Simulation summary

| formula | symmetry | system | theory | remark | result |
|---|---|---|---|---|---|
| ordered Hf0.25Zr0.75N | Pm-3m | - | GGA-PBEsol | - | density of states within about 0.4 eV of the Fermi energy 0.307 states/eV per atom |
| ordered Ga0.5Al0.5N | P3m1 | (11-20) face, 4.8 Å thick | PBE0@PBE | - | E_vac − E_CBM 3.22 eV |
| wittichenite Cu3BiS3 | - | substitutional I on the S site (site 2 of 3), 1 in every 12 substituted | GGA-PBE | - | cell length a 6.987 Å; unit-cell edge length b 7.825 Å; lattice constant c 10.52 Å; ⟨d⟩ from the doped site to its 4 NNs 2.944 Å; atomic volume change ΔΩ/Ω_0 3.197 % |
| Mg2GeHfO6 | R3 | neutral Mg vacancy (site 2 of 2), 40-atom cell | GGA-PBEsol | - | computed largest gap near E_F 3.954 eV; computed energy separation between the highest filled and lowest empty states 0.000 eV |
| Ge3N4 (germanium nitride) | I-43d | neutral F interstitial, 28 atoms/cell | optB86b-vdW | - | total spin magnetic moment of the cell 1 μ_B; maximum site-projected spin moment 0.089 μ_B |
| Sc2Pb | P63/mmc | - | SevenNet-0 (machine-learned potential) | - | average volume per atom 23.9 Å³ per atom |
| CdHg2Te3 | Imm2 | (010) face, 20.7 Å thick | GGA-PBEsol | - | average distance from each atom to its closest neighbor 2.793 Å; geometric slab thickness excluding atomic radii 18.84 Å; minimum interatomic distance 2.762 Å |
| YCrO3 | Pnma | (100) surface, 8.4 Å film | GGA-PBE | not the ground state | net spin moment 0.60 μB/atom |